DFT results

With r²SCAN+rVV10 with HSE06 band edges, we obtain for PtSSe on WSe2 (remark: this method failed a lab check: barrier for holes) a valence band offset E_v(WSe₂) − E_v(PtSSe) of 0.727 eV.
With r²SCAN+rVV10 with HSE06 band edges, we obtain for Ir(001) on Sc2O3(110) (bixbyite structure) an n-type Schottky barrier height of 2.74 eV.
Calculations on an orthorhombic Cu₃Al(100) contact on monoclinic ZnV₂O₆(001) with r²SCAN+rVV10 with HSE06 band edges (remark: this method failed a lab check: a barrier's change between two metals on one substrate) yield an n-type Schottky barrier height of 0.59 eV and a p-type Schottky barrier height of 3.00 eV.
With r²SCAN+rVV10, we obtain for a film of Ag(111) on Ti-terminated Ti₅Si₃(101̄1) an interfacial cleavage energy of 2.34 J m-2, a W_adh (upper limit 2 × metal surface energy) of 2.34 J m-2, a contact angle of 27 degrees and an interface distance d_int of 1.86 Å.